Simulation summary

r2SCAN on HSE06 geometries predicts that a N-on-B antisite defect complexed with a C dopant on a B site in hexagonal boron nitride (at the measured lattice, charge 0, spin 1/2, about C1 symmetry, nucleus: N with 1 N at 1.40 Å and 2 B at 1.43 to 1.47 Å, 1.4 Å from the atom with the most spin) has a ¹⁴N nuclear quadrupole coupling constant of 3.79 MHz and a spin density integrated over the atom's Voronoi cell of 0.042 electrons.